DFT results

At the r²SCAN level, Na at the Hf position (Na_Hf) (site 1 of 2) in Hf5TiN6 (R32) (site fraction 1/20) shows a lattice constant a of 5.391 Å, a lattice constant c of 16.17 Å, a mean distance from the doped site to its 6 nearest neighbours of 2.331 Å and a change in volume per atom of 0.031 %.
According to r²SCAN, Ga substituting for Sn in V6SnGe (Pm-3) (1 in 4) has a lattice constant a of 4.816 Å, a mean distance from the doped site to its 12 nearest neighbours of 2.648 Å and a change in volume per atom of -1.380 %.
According to r²SCAN, La4RhO7 (C2/m) has a lattice constant a of 13.61 Å, a lattice constant b of 3.949 Å and a lattice constant c of 9.464 Å.
At the r²SCAN level, Ga3B3NAs5 (P2) shows a lattice constant a of 5.007 Å, a lattice constant b of 5.197 Å and a lattice constant c of 7.770 Å.
At the r²SCAN level, AgGe2As3 (Cc) shows a lattice constant a of 7.021 Å, a lattice constant b of 12.30 Å, a lattice constant c of 6.984 Å, a density of 5.535 g/cm³, a mean distance to the nearest neighbour of 2.447 Å and a β of the conventional cell of 108.0 °.
At the r²SCAN level, Sc3PdCu8 (P3m1) shows a lattice constant a of 4.918 Å and a lattice constant c of 8.082 Å.
At the r²SCAN level, Fe4AlSi3 (P4/mmm) shows a lattice constant a of 3.884 Å and a lattice constant c of 5.501 Å.
At the r²SCAN level, ZrSnS3Se (Imm2) shows a lattice constant a of 7.413 Å, a lattice constant b of 7.527 Å and a lattice constant c of 10.64 Å.
At the r²SCAN+rVV10 level, As at the S position (As_S) (site 4 of 5) in Mo2Re2S5Te3 (Pm) (site fraction 1/10) shows a lattice constant a of 5.690 Å, a lattice constant b of 3.268 Å, a lattice constant c of 13.33 Å, a mean distance from the doped site to its 3 nearest neighbours of 2.547 Å and a change in volume per atom of 0.307 %.
According to r²SCAN, La2NiZnO6 (R-3) has a lattice constant a of 5.511 Å, a lattice constant c of 13.15 Å, a density of 7.171 g/cm³, a mean distance to the nearest neighbour of 2.008 Å and a shortest distance between two atoms of 1.882 Å.
At the r²SCAN level, La2Ag3Ni (Pmm2) shows a lattice constant a of 3.770 Å, a lattice constant b of 4.725 Å, a lattice constant c of 7.912 Å, a density of 7.776 g/cm³, a mean distance to the nearest neighbour of 2.776 Å and a mean distance from Ni to its 3 nearest neighbours of 2.627 Å.
At the r²SCAN level, Hg at the Cu position (Hg_Cu) in 2H-ScCuO2 (site fraction 1/8) shows a lattice constant a of 3.229 Å, a lattice constant c of 11.52 Å, a mean distance from the doped site to its 2 nearest neighbours of 2.241 Å and a change in volume per atom of 2.057 %.